Cu3Se2S (Cc) / r2SCAN meta-GGA / states at the Fermi level per eV per atom of its element (Cu 3d) 0.58 / states at the Fermi level per eV per atom of its element (Se 4p) 1.06 / states at the Fermi level per eV per atom of its element (S 3p) 0.81
V4Ru5In (P4/mmm) / r2SCAN meta-GGA / states at the Fermi level per eV per atom of its element (V 3d) 1.31 / states at the Fermi level per eV per atom of its element (Ru 4d) 0.55 / states at the Fermi level per eV per atom of its element (In 5s) 0.016 / states at the Fermi level per eV per atom of its element (In 5p) 0.15
CrMnCo2 (I4/mmm) / r2SCAN meta-GGA / states at the Fermi level per eV per atom of its element (Cr 3d) 0.55 / states at the Fermi level per eV per atom of its element (Mn 3d) 0.33 / states at the Fermi level per eV per atom of its element (Co 3d) 0.77
Ba4Nb25O40 (P2/m) / r2SCAN meta-GGA / states at the Fermi level per eV per atom of its element (Ba 5d) 0.021 / states at the Fermi level per eV per atom of its element (Nb 4d) 0.37 / states at the Fermi level per eV per atom of its element (O 2p) 0.050
Ta2Nb5V (I4/mmm) / r2SCAN meta-GGA / states at the Fermi level per eV per atom of its element (Ta 5d) 1.09 / states at the Fermi level per eV per atom of its element (Nb 4d) 1.03 / states at the Fermi level per eV per atom of its element (V 3d) 1.14
Hf2S (dihafnium sulfide) (P63/mmc) / r2SCAN meta-GGA / states at the Fermi level per eV per atom of its element (Hf 5d) 0.49 / states at the Fermi level per eV per atom of its element (S 3p) 0.021
LaNiIr (P-6m2) / r2SCAN meta-GGA / states at the Fermi level per eV per atom of its element (La 5d) 0.082 / states at the Fermi level per eV per atom of its element (La 4f) 0.025 / states at the Fermi level per eV per atom of its element (Ni 3d) 0.36 / states at the Fermi level per eV per atom of its element (Ir 5d) 0.39
CaAgIn5 (P4/mmm) / r2SCAN meta-GGA / states at the Fermi level per eV per atom of its element (Ca 3d) 0.36 / states at the Fermi level per eV per atom of its element (Ag 4d) 0.095 / states at the Fermi level per eV per atom of its element (In 5s) 0.12 / states at the Fermi level per eV per atom of its element (In 5p) 0.39
Sr2Au3Sn (Imm2) / r2SCAN meta-GGA / states at the Fermi level per eV per atom of its element (Sr 4d) 0.50 / states at the Fermi level per eV per atom of its element (Au 5d) 0.081 / states at the Fermi level per eV per atom of its element (Sn 5s) 0.047 / states at the Fermi level per eV per atom of its element (Sn 5p) 0.96
Y2Ir3Ge (R-3m) / r2SCAN meta-GGA / states at the Fermi level per eV per atom of its element (Y 4d) 0.48 / states at the Fermi level per eV per atom of its element (Ir 5d) 0.55 / states at the Fermi level per eV per atom of its element (Ge 4s) 0.036 / states at the Fermi level per eV per atom of its element (Ge 4p) 0.33
YFeGe3 (I4mm) / r2SCAN meta-GGA / states at the Fermi level per eV per atom of its element (Y 4d) 0.25 / states at the Fermi level per eV per atom of its element (Fe 3d) 1.04 / states at the Fermi level per eV per atom of its element (Ge 4s) 0.039 / states at the Fermi level per eV per atom of its element (Ge 4p) 0.17
Y2IrPtC (P4/mmm) / r2SCAN meta-GGA / states at the Fermi level per eV per atom of its element (Y 4d) 0.35 / states at the Fermi level per eV per atom of its element (Ir 5d) 0.35 / states at the Fermi level per eV per atom of its element (Pt 5d) 0.25 / states at the Fermi level per eV per atom of its element (C 2p) 0.18
Ba5Ag5Zn2 (C2/m) / r2SCAN meta-GGA / states at the Fermi level per eV per atom of its element (Ba 5d) 1.05 / states at the Fermi level per eV per atom of its element (Ag 4d) 0.030 / states at the Fermi level per eV per atom of its element (Zn 3d) 0.005
ScTi5Co6 (Immm) / r2SCAN meta-GGA / states at the Fermi level per eV per atom of its element (Sc 3d) 0.38 / states at the Fermi level per eV per atom of its element (Ti 3d) 0.66 / states at the Fermi level per eV per atom of its element (Co 3d) 0.18
ordered Hf2.5Zr0.5C2 (C2/m) / r2SCAN meta-GGA / states at the Fermi level per eV per atom of its element (Hf 5d) 0.89 / states at the Fermi level per eV per atom of its element (Zr 4d) 0.29 / states at the Fermi level per eV per atom of its element (C 2p) 0.16
Sc12NiIn3 (P4/mmm) / r2SCAN meta-GGA / states at the Fermi level per eV per atom of its element (Sc 3d) 0.89 / states at the Fermi level per eV per atom of its element (Ni 3d) 0.54 / states at the Fermi level per eV per atom of its element (In 5s) 0.006 / states at the Fermi level per eV per atom of its element (In 5p) 0.24
Au3Zn8 (C2/m) / r2SCAN meta-GGA / states at the Fermi level per eV per atom of its element (Au 5d) 0.035 / states at the Fermi level per eV per atom of its element (Zn 3d) 0.003
HfGe2 (hafnium digermanide) (Fddd) / r2SCAN meta-GGA / states at the Fermi level per eV per atom of its element (Hf 5d) 0.52 / states at the Fermi level per eV per atom of its element (Ge 4s) 0.025 / states at the Fermi level per eV per atom of its element (Ge 4p) 0.17
Zr5Co2Ge (I4/mcm) / r2SCAN meta-GGA / states at the Fermi level per eV per atom of its element (Zr 4d) 1.05 / states at the Fermi level per eV per atom of its element (Co 3d) 0.81 / states at the Fermi level per eV per atom of its element (Ge 4s) 0.016 / states at the Fermi level per eV per atom of its element (Ge 4p) 0.15
Hf3Ni7As4 (C2/m) / r2SCAN meta-GGA / states at the Fermi level per eV per atom of its element (Hf 5d) 0.44 / states at the Fermi level per eV per atom of its element (Ni 3d) 0.50 / states at the Fermi level per eV per atom of its element (As 4s) 0.023 / states at the Fermi level per eV per atom of its element (As 4p) 0.17
Nb3V2W4 (P-3m1) / r2SCAN meta-GGA / states at the Fermi level per eV per atom of its element (Nb 4d) 0.67 / states at the Fermi level per eV per atom of its element (V 3d) 0.96 / states at the Fermi level per eV per atom of its element (W 5d) 0.60
AgSeO3 (P21/m) / r²SCAN+rVV10 / states at the Fermi level per eV per atom of its element (Ag 4d) 0.63 / states at the Fermi level per eV per atom of its element (Se 4p) 0.13 / states at the Fermi level per eV per atom of its element (O 2p) 0.27
Y2CoGaC (P4/mmm) / r2SCAN meta-GGA / states at the Fermi level per eV per atom of its element (Y 4d) 0.53 / states at the Fermi level per eV per atom of its element (Co 3d) 0.74 / states at the Fermi level per eV per atom of its element (Ga 4s) 0.056 / states at the Fermi level per eV per atom of its element (Ga 4p) 0.40 / states at the Fermi level per eV per atom of its element (C 2p) 0.17
NdCu4Al8 (I4/mmm) / r2SCAN meta-GGA / states at the Fermi level per eV per atom of its element (Nd 5d) 0.57 / states at the Fermi level per eV per atom of its element (Cu 3d) 0.063 / states at the Fermi level per eV per atom of its element (Al 3p) 0.17